DFT results

MnB4O7 [Pmn21], double counting: following, bands: pbesol, kelvin: 600 | PBEsol+DMFT at 600 K | magnetic-ion share of the DMFT DOS at the gap edge where that share is smaller (0 if gapless or if a wide band sets the gap): 14 %